Simulation summary

Task: estimate the DD-PBE0 on HSE06 geometries result for S on P's site next to a vacancy of In in zinc-blende InP (F-43m) (charge 0, spin 1, about Cs symmetry, nucleus: P with 3 In at 2.55 to 2.56 Å, with the most spin, mean of 2 alike) (remark: the ground state is unsure).
Answer: ∫(ρ↑ − ρ↓) dV over the atom's Voronoi cell 0.706 electrons

Task: estimate the r²SCAN+rVV10 result for the band of the rock of CH3 bonded to Si (the highest in wavenumber of 3 such; 3 modes per cell) at the reacting site before the step O-SiMe3* + HfCl4 → O-HfCl3* + SiMe3Cl (earlier: SiMe3(NMe2) binds at O-H and loses NMe2 as HNMe2) on Q³ α-cristobalite SiO₂(101) surface (4.9 SiOH nm⁻²) (lateral cell size 1.6 nm²) (remark: such values missed their lab check in r2SCAN+rVV10).
Answer: harmonic vibrational frequency of the band's lowest mode 852 cm⁻¹, position of the band's highest-lying mode in the harmonic approximation 875 cm⁻¹, harmonic vibrational wavenumber for light polarised along the surface normal 875 cm⁻¹ and infrared absorption wavenumber (harmonic approx., in-plane field) 855 cm⁻¹

Q: What does HISS give for tin-site molybdenum in rutile stannic oxide (P4₂/mnm) (net spin moment: 1 μB for charge +1, 2 μB for charge 0) (remark: such values missed their lab check)?
A: The luminescence band width at 0 K for capture of a hole by the defect with charge 0 is 0.60 eV.

Task: estimate the r2SCAN result for an Al atom (bonded to 1 N at 2.07 Å and 5 Ti at 2.65 to 3.00 Å; bonded to the added N; in the electrode's outer plane) at interstitial N (0.3 Å outside the electrode's outer plane) in a stack of HfO₂ (amorphous) contacted on both sides by Ti₃AlC(001) (remark: one small model of the interface; the stack's own moments are left out).
Answer: ground-state Bader charge of Al -0.44 e

Q: What does HSE06 on r²SCAN geometries give for an In atom (bonded to 6 O; 3.75 Å from the defect) at an O vacancy holding one H (charge -1; as H on metal; the missing O was bonded to 3 In; nearest metals In at 1.7 Å, In at 1.9 Å, In at 2.3 Å, Zn at 3.0 Å and In at 3.8 Å) in amorphous In-Zn-O with In:Zn = 5:1 (remark: such values missed their lab check, which had only other elements; a learned potential made the glass; it may ionize in a larger cell; metals trap two of the electrons, and in HSE06 such forms are almost never as stable as charge +1)?
A: The C_Q (e²qQ/h) of ¹¹⁵In is 213 MHz.

Task: estimate the r2SCAN result for an O vacancy with added 2 H near the interface of amorphous La2O3 on amorphous SiO2 (1.8 Å into the amorphous La2O3 from interface 1) (remark: one site in one model; the passivant doesn't stay bonded at the defect; the defect moves or rebonds away from this site; includes a wider rearrangement of the stack; an unsure charge correction; its depth differs with its charge; the same calculation in HSE06 missed its lab check).
Answer: (+4/+2) charge transition level above the VBM of amorphous La₂O₃ 2.06 eV

Q: What does RPBE on r²SCAN geometries give for Ca migration by the vacancy mechanism in AuAl2 (Fm-3m) (on Al's site, paired with a vacancy of Al) (remark: not checked against measurements; may not be converged with the cell's size)?
A: The solute–vacancy binding energy (positive = attractive) is 0.69 eV.

Q: What does PBE0-D3(BJ)/SMD//B3LYP-D4 with no outer waters give for the aqueous conversion of [Ce(C2H6O2)(H2O)6]³⁺ (distorted square antiprismatic, doublet, ligand bound by 2 alcohol OH, protonated at coordinated alcohol O ×2) to [Ce(C2H6O2)(H2O)7]³⁺ (square antiprismatic, doublet, ligand bound by 1 alcohol OH, protonated at alcohol O and coordinated alcohol O) (balanced by liquid water; ligand, in any protonation state: ethylene glycol) (remark: not checked against measurements)?
A: The standard Gibbs energy change (ΔG°, 25 °C) is 8.2 kJ mol⁻¹.

Q: What does DD-r²SCAN + one-dimensional multiphonon theory with HSE06 coupling give for S on O's site next to a vacancy of Ga in beta-Ga2O3 (C2/m) (on the Ga site with 4 O neighbours at a mean 1.84 Å and the O site with 3 Ga neighbours at a mean 1.87 Å, net spin 0 μB at charge +3 and 1 μB at charge +2) (remark: it has rearranged away from the named sites; the same atoms are lower as another defect; one charge is never the lowest (negative U); one vibration describes it poorly; from an extrapolated curve; near or past the s-wave limit, so it only shows fast capture; such values missed their lab check badly, and real capture can be far faster)?
A: The electron-capture cross section of the +3 charge state at 300 K, direct multiphonon process is 4.3e-12 cm².

Q: What does harmonic transition-state theory on r²SCAN+rVV10//rev-vdW-DF2 give for the reaction SiH4* → SiH3* + H* on Ru(0001) precovered with 1.3 hfac per nm² (1.59 nm² cell, hfac: hexafluoroacetylacetonate) (remark: the same calculation in rev-vdW-DF2 missed its lab check on clean surfaces' barriers; no saddle, as the path falls straight to the products; may be too fast, as any rise to the separated fragments isn't counted; a reactant or product has no intact minimum)?
A: The log10 of the reverse rate constant in s⁻¹ at 300 °C, per site at unit coverages is 10.5.

Task: estimate the PBEsol result for diffusion of interstitial cobalt in monoclinic zirconium oxide (P2₁/c) (path: the lowest for long-range travel along one line, charge +2) (remark: a change of spin could lower the barrier; not checked against measurements).
Answer: migration energy 3.41 eV

Q: What does r²SCAN+rVV10 on rescaled rev-vdW-DF2 geometries give for diffusion of subsurface O toward the Rh(111) surface (weakest-bound of 8 O adatoms per supercell (14.2 atoms/nm²), from its preferred site 2.15 to 4.3 Å below the surface to its preferred subsurface site in the top 2.15 Å, others still adsorbed) (remark: not checked against measurements; the slab may have a lower magnetic state)?
A: The overall activation barrier Ea (not ZPE-corrected) is 1.36 eV.

Task: estimate the HSE06 on r²SCAN+rVV10 geometries result for polar Pca2₁ ZrO₂ with anion-site N at 3.12% and charge-compensating O vacancies at 1.56% of the O sites (Zr₃₂O₆₁N₂ supercell of a (111) film at +2% biaxial strain, uniform switching path through the tetragonal structure) (remark: the tetragonal structure is distorted).
Answer: calculated VBM–CBM gap (at the transition state) 4.79 eV

Task: estimate the r²SCAN+rVV10 result for GaN (wurtzite), Be content 4.17% and Si content 4.17% of cation sites (fully relaxed, single Ga₄₄Be₂Si₂N₄₈ SQS).
Answer: density ρ 5.970 g cm⁻³, effective polar phonon frequency normal to the c axis 562 cm⁻¹ and effective polar phonon frequency along the c axis 539 cm⁻¹

Q: What does r2SCAN give for O vacancy with added N near the amorphous Al₂O₃/amorphous InGaZnO₄ interface (depth in a-InGaZnO₄ = 1.5 Å, relative to interface 1) (remark: one site in one model; the glass itself may hold the carrier; the passivant doesn't stay bonded at the defect; the defect moves or rebonds away from this site; a nearby site is lower; a lower state of another sort isn't counted; includes a wider rearrangement of the stack; its depth differs with its charge; the same calculation in HSE06 missed its lab check)?
A: The (+5/+4) charge transition level above the VBM of amorphous InGaZnO₄ is 0.54 eV.

Q: What does RPBE on rescaled r²SCAN geometries give for a free-standing 1.08 nm thick (0001) film of Os (P63/mmc) (5 atomic layers, with 7.7 O atoms/nm² adsorbed in an ordered layer on the top face, 300 K, current along [11-20]) (remark: not checked against measurements)?
A: The Sharvin conductance per unit width with EF shifted by -0.2 eV is 14.4 G₀/nm, the Sharvin conductance per unit width with EF shifted by -0.1 eV is 14.6 G₀/nm, the Sharvin conductance per unit width with EF shifted by +0.1 eV is 15.7 G₀/nm and the Sharvin conductance per unit width with EF shifted by +0.2 eV is 16.0 G₀/nm.

Q: What does B3LYP-D4/C-PCM give for the third transition state in the aqueous cleavage of the Si-Si bond of SiF3-SiH2PH2 (a cluster model of phosphorus-doped silicon) by F⁻ (3 further explicit waters, etchant at 1 mol/L, associative path; at this point: Si-Si breaks and 2 H transfers)?
A: The Si–Si_LG distance (LG: leaving group) is 3.486 Å and the magnitude of the imaginary frequency ν‡ is 71 cm⁻¹.

Q: What does LDA give for monoclinic Hf₀.₇₅Zr₀.₂₅O₂, space group P21/c, doped with gadolinium (12.5% of cation sites) and containing 3.12% compensating oxygen vacancies (fully relaxed, single Hf₂₁Zr₇Gd₄O₆₂ SQS)?
A: The one third of the trace of the static dielectric tensor at fixed strain is 17.8, the smallest principal static relative permittivity, strain-clamped is 15.3, the intermediate principal value of the clamped static dielectric tensor is 18.3 and the ε_max^S (static, largest principal value) is 19.9.

Q: What does r2SCAN give for an arsenic–carbon defect pair (As(Si)–Cᵢ) in 4H-silicon carbide (P6₃mc) (charge-state-specific ground-state geometry) (remark: the spin is unsure; the pair may not be bound; its two charges lie on unlike sites or axes; not checked against measurements)?
A: The (+/0) level relative to the valence band maximum is 1.39 eV, the pressure derivative of the (+1/0) level position above the valence-band maximum is -9 meV/GPa and the linear pressure coefficient of E_CBM − ε(+1/0) is 11 meV/GPa.

Q: What does DD-PBE0 on HSE06 geometries give for a nitrogen–titanium defect pair (N(O)–Ti(In)) in bixbyite indium sesquioxide (Ia3̄) (charge +1, spin 1/2, on the In site with 6 O at a mean 2.19 Å, about C1 symmetry, nucleus: In with 5 O at 2.14 to 2.22 Å and 1 N at 2.21 Å, 2.21 Å from the atom with the most spin) (remark: this charge is never the stable one)?
A: The ¹¹⁵In nuclear quadrupole coupling constant is 117 MHz and the ∫(ρ↑ − ρ↓) dV over the atom's Voronoi cell is -0.005 electrons.

Q: What does ωB97M-V/C-PCM//B3LYP-D4 give for Si–N bond cleavage in water of the SiON model cluster Si(OSiH₃)₂(NH₂)–NHSiH₃ by HF₂⁻ accompanied by NH₄⁺ (reactants plus 3 explicit H2O, preformed etchant complex conc. 1 M, associative mechanism) (remark: this method missed its lab check; probably overstates the barrier, as another protonated group would leave first; ωB97M-V's Si-N barriers are far below those from measured etch rates)?
A: The effective activation Gibbs energy at 25 °C (maximum rise above the lowest preceding minimum, reactants included) is 48.2 kJ mol⁻¹ and the log₁₀(k_TST/s⁻¹) per bond (25 °C, [preassociated etchant] = 1 M) is 4.3.

Q: What does r²SCAN ΔSCF on r²SCAN+rVV10 geometries give for a Xe atom (bonded to Cu of the surface) of reacted XeF2 (split into Xe (on Cu) and 2 × F (on Cu)) on adsorbate-free Cu(100) (θ = 0.99 nm⁻²) (remark: its lab check passed, but had no case like this; other products may be lower)?
A: The Xe 3d5/2 core-level binding energy (CLBE, Fermi-level reference, aligned to one measured peak) is 670.17 eV.

Q: What does harmonic transition-state theory on RPBE//rev-vdW-DF2 give for the reaction H2* + Cl* → HCl* + H* on Al-terminated Al3Ti(110) precovered with 11.4 Cl per nm² (1.4 nm² cell) (remark: the surface itself rearranges; an adsorbed state may be short-lived; the layer rearranges into a lower form than its reference; the layer has a lower arrangement that the search missed; the barrier may be far too high, as the path may not begin at the reactant's lowest pose; the layer rearranges into a higher form than its reference, and a lower one may exist; may include a further rebuilding of the surface; a lower path, on which other bonds change too, may exist; a lower path may have been missed)?
A: The log10 of the site-normalized forward rate constant in s⁻¹ at unit coverages, 200 °C is -20.1, the log10 of the site-normalized forward rate constant in s⁻¹ at unit coverages, 300 °C is -15.0 and the log10 of the site-normalized forward rate constant in s⁻¹ at unit coverages, 400 °C is -11.5.

Q: What does r2SCAN give for Si3N4 (P31c) (α-Si3N4-type structure, in tension along [0001], other stresses relaxed)?
A: The smallest silicon–nitrogen separation at maximum stress between atoms that were neighbours at zero strain is 1.71 Å and the largest separation of initially neighbouring silicon and nitrogen atoms at the highest stress reached is 2.02 Å.